Simulation summary

formula	space group	theory	plasma energy [eV]	Fermi-surface rms average of v_F [×10⁵ m/s]	λ × ρ_0 [×10⁻¹⁶ Ω m²]	lowest Drude plasma frequency [eV]	Drude plasma energy (maximum over directions) [eV]	resistivity × MFP along the best axis [×10⁻¹⁶ Ω m²]
LaYC	C2/m	r²SCAN+rVV10	2.34	2.97	27.9	1.32	2.90	18.9
Y3InO	P-1	r²SCAN+rVV10	1.02	1.82	91.3	0.91	1.15	73.7
Ba4PN	P2/m	r²SCAN+rVV10	0.71	1.55	165	0.27	1.05	73.6
BaScPd	P4/nmm	r²SCAN	1.81	2.67	44.0	1.07	2.08	34.7
CaLaAg	I4mm	r²SCAN	2.66	3.48	26.0	1.03	3.18	18.7
Ba6RhO2	C2/m	r²SCAN+rVV10	1.18	2.24	94.0	0.34	1.71	52.0
SrAg2AsS4	I222	r²SCAN	0.36	1.75	772	0.25	0.43	533
Ti5AuZn4	Pmmm	r²SCAN	3.40	3.74	17.3	2.96	3.99	12.5
Y5InSi2	I4/mcm	r²SCAN	1.60	2.24	47.2	1.12	1.80	38.4
BiCrS2	P2/c	r²SCAN	4.50	12.2	29.7	0.77	5.70	18.7
SrCa2Al2	C2/m	r²SCAN	2.05	2.88	36.5	1.90	2.23	31.9
NiRhPd6	P4/mmm	r²SCAN	4.93	3.67	10.0	4.44	5.15	8.93
Ba6IrO2	C2/m	r²SCAN+rVV10	1.14	2.04	95.2	0.36	1.68	54.0
Ba2ZnGa	R3m	r²SCAN+rVV10	1.22	1.95	77.5	0.67	1.41	59.8
Ba8MgAu4	C2/m	r²SCAN	1.63	2.33	46.9	1.42	1.76	41.2
Ba2NiZn2	R-3m	r²SCAN	3.23	4.09	22.6	1.30	3.85	16.1
Fe2PdO	Cm	r²SCAN	1.76	1.96	34.6	0.63	2.83	14.1
BaLa5	P4/mmm	r²SCAN	2.28	3.07	30.9	0.98	2.70	22.4
Sr4ZnAl	P4/mmm	r²SCAN	3.03	5.12	29.6	2.27	3.35	23.1
Sc5ZrC4	C2/m	r²SCAN	1.91	3.50	54.6	1.07	2.25	40.5
SrLa2Ru	R-3m	r²SCAN	1.64	2.71	52.7	1.60	1.73	47.9
Ba2Sr2Mg3	R-3m	r²SCAN	1.68	2.48	47.0	1.50	1.76	43.1
CaIrO4	P2_1	r²SCAN	0.36	1.11	479	0.17	0.48	312
Ba4Ga2O	P2_1/m	r²SCAN+rVV10	1.25	1.78	60.1	1.18	1.35	51.6